Formula & Symmetry & Case & expt. & Theory & Remark & Work function [eV] \\
\hline
MoReS2Te2 & Imm2 & (110) surface, 15.0 Å film & - & PBE & - & 4.68 \\
Ni3Sn & Pmmn & (100) surface, 8.4 Å film & - & LDA & - & 4.98 \\
W4Mo(010) slab & Fmmm, No. 69 & 4.5 Å film & - & PBE & - & 4.56 \\
Fe5Ni & Cmmm & (010) surface, 5.9 Å film & - & PBEsol & - & 5.01 \\
SbTe & P-3m1 & (10-10) surface, 8.7 Å film & - & PBEsol & - & 3.99 \\
TiNbO4(100) slab & Cmmm, No. 65 & 10.0 Å film & - & PBE & - & 4.74 \\
rock-salt indium nitride(001) slab & - & 7.0 Å film & - & rev-vdW-DF2 & doubtful & 4.51 \\
TiNbRu4Al2 & R-3m & (10-10) surface, 5.0 Å film & - & PBEsol & - & 4.27 \\
CoFe & - & (010) surface slab, about 10 Å thick ({110} on the underlying cubic axes), with Cu for the outermost Fe & - & PBEsol & - & 4.90 \\
SrNi2As2 & I4/mmm & (101) surface, 11.6 Å film & - & PBE & - & 4.39 \\
CaB6 (calcium hexaboride) & Pm-3m, No. 221 & (110) surface plane, 5.8 Å film & CaB6 (Pm-3m): work function 2.86 eV (Richardson constant 2.6 A/cm2K2) & r2SCAN & doubtful & 5.14 \\
TiSn2Se6 & R-3, No. 148 & 2D sheet, 1 layer & - & LDA & - & 6.04 \\
NbP (niobium phosphide) & I41md, No. 109 & (110) surface plane, 5.9 Å film & - & RPBE & - & 3.45 \\
TiGe2 (titanium digermanide) & Immm, No. 71 & (010) surface plane, 3.5 Å film & - & PBE & - & 4.58 \\
TiBr3 (titanium tribromide) & R-3, No. 148 & 2D sheet, 1 layer & - & PBE+D3(BJ) & - & 4.96 \\
SrHfRu4Si4(010) slab & C2/m, No. 12 & 6.2 Å film & - & optB88-vdW & - & 4.40 \\